Q: What does r²SCAN molecular dynamics give for one impact of a neutral 25 eV Ar atom on F-modified Si(100) (13.5 F nm⁻² added to the bare p(2×2) buckled-dimer reconstruction) (incident along the normal, aimed at a point 0.1 Å from the highest Si atom, on a line that passes 1.30 Å from F 0.8 Å above the top and 1.50 Å from F 0.6 Å above the top, slab at 0 K, depths below the host's highest atom, negative above it) (remark: one trajectory, not a mean)?
A: The projectile–nearest-atom separation at 1.2 fs is 3.23 Å, the projectile–nearest-atom separation at 7.1 fs is 2.65 Å, the projectile–nearest-atom separation at 13.1 fs is 2.13 Å, the projectile–nearest-atom separation at 19.6 fs is 1.81 Å, the projectile–nearest-atom separation at 24.7 fs is 1.56 Å and the projectile–nearest-atom separation at 36.4 fs is 2.14 Å.

Q: What does DFT (r2SCAN) give for a single Pb atom inserted into an organosilicate glass network (SiCOH) with a 2:3 ratio of methyl groups to Si atoms (EF at midgap) (remark: not checked against measurements; the glass is a bond-switching model; a higher charge may be more stable)?
A: The preferred charge state is 1 e.

Q: What does RPBE on rescaled rev-vdW-DF2 geometries give for Ir(100) with one top-layer Ir atom replaced by Mo (remark: the same calculation in rev-vdW-DF2 missed its lab check on pure metals; the real surface reconstructs, unlike this one)?
A: The energy to replace one iridium atom with molybdenum using the elemental solids as reservoirs is -0.45 eV and the E_segr from a like site at 3.8 Å depth to this site (negative if exothermic) is 0.49 eV.

Q: What does HSE06-D3(BJ)//r²SCAN+rVV10 give for the reaction N-[C2H6ClSi]* + Hf(NMe2)4 → N-Hf(NMe2)3* + [C2H6ClSi]NMe2 (Hf(NMe2)4 = tetrakis(dimethylamido)hafnium) at a full inhibitor layer of dichlorodimethylsilane (bound by SiMe2Cl2 + H* → SiC2H6Cl* + HCl; 2.6 per nm²) on amorphous Si3N4 film surface with NH2 and NH site densities of 4.3 and 4.3 nm⁻², respectively (simulation cell cross-section 1.16 nm²) (remark: not checked against measurements; from a constrained structure, not a true saddle; its edge-sharing tetrahedra may be unusually reactive; one patch of a glass that a learned potential made; the slab has a lower form)?
A: The apparent barrier (transition state vs. separated reactants) is 4.10 eV and the ETS − EIS, with the adsorbed state as initial state (IS) is 4.93 eV.

Task: estimate the LAK on r²SCAN geometries result for an In atom (neighbours O at 2.12, 2.15, 2.17, 2.22, 2.39 and 2.54 Å; nearest metal Zn at 2.87 Å; 4.62 Å from the defect) at an O vacancy (charge +1; the missing O was bonded to 1 In and 2 Zn; nearest metals Zn at 2.0 Å, Zn at 2.3 Å, In at 2.3 Å, Ga at 3.3 Å and Ga at 3.5 Å) in amorphous In-Ga-Zn oxide (In:Ga:Zn = 1:1:2) (remark: not checked against measurements; a learned potential made the glass; it may ionize in a larger cell; the isotropic part lacks core polarization; this form is never the stable one in HSE06).
Answer: isotropic hyperfine interaction with the indium-115 nucleus 179 MHz, smallest-magnitude principal value of the ¹¹⁵In hyperfine tensor 176 MHz, principal value of A(¹¹⁵In) with the second-largest magnitude 177 MHz and ¹¹⁵In A-tensor principal value (largest by absolute value) 182 MHz

Task: estimate the r²SCAN+rVV10 result for the band of the umbrella of CH3 bonded to Si (3 modes per cell) at the reacting site after the step O-H* + SiMe3(NMe2) → O-SiMe3* + HNMe2 on OH-terminated 4H-SiC(0001) (one OH per surface Si atom) (supercell cross-section 1.0 nm²) (remark: not checked against measurements; an idealized termination; the product may have lower forms).
Answer: IIR per cell (E ⊥ surface) 32 km/mol

Q: What does ωB97M-V//ωB97X-D3(BJ) give for the gas-phase dissociation SiMe2(OEt)⁻ → SiMe2 + OEt⁻ (remark: not checked against measurements)?
A: The ΔE_diss(0 K) is 3.07 eV.

Q: What does TASK give for H_i near the interfaces of the HfO2/SiO2/Si(110) stack (1.7 Å into the amorphous SiO2 from interface 4, the lower (110) face of Si against SiO2, bonded to 1 O at charge +1, bonded to 2 Hf at charge -1) (remark: one site in one model; shallow levels aren't counted; its depth differs with its charge)?
A: The equilibrium trap charge state with EF at Ev of Si is 1 e and the q(EF = EC), Si is -1 e.

Task: estimate the r²SCAN with HSE06 band edges result for the point defect Ti_{i} in polar orthorhombic HfO2 (space group Pca2_1, orthorhombic) (remark: a lower state may be missing).
Answer: zero-phonon line for hole capture in charge state +2 3.29 eV, Franck–Condon relaxation energy on hole trapping by the +2 charge state 1.29 eV, average vibrational quantum for hole capture by a center of charge +2 56 meV, classical barrier ΔEb for non-radiative hole capture in the +2 charge state 0.77 eV and PL band width W(300 K) for hole capture by the +2 state 0.71 eV

Q: What does DD-PBE0 give for the O-site F dopant in amorphous InGaZnO (In/Ga/Zn = 2/1/1) (at the oxygen site bound to gallium at 1.83 and 1.88 Å and to indium at 2.12 Å before defect formation) (remark: a learned potential made the glass; not checked against measurements; one site in one model)?
A: The E_CBM - E(1+/1−) is -0.51 eV.

Task: estimate the r²SCAN+rVV10 result for rock salt Al0.83Sc0.17N with La on 2.08% of the cation sites (stress-free, one quasi-random Al39Sc8LaN48 cell) (remark: this method missed its lab check).
Answer: ΔE vs. wurtzite (B4) 273.3 meV per formula unit

Task: estimate the DFT (r2SCAN) result for the point defect Ta_{i} in yttrium aluminum garnet (Y3Al5O12).
Answer: d_min(Ta–O), q = +5 1.85 Å, d_min(Ta–O), q = +4 1.86 Å, d_min(Ta–O), q = +3 1.94 Å, d_min(Ta–O), q = +2 1.89 Å and d_min(Ta–O), q = -1 2.16 Å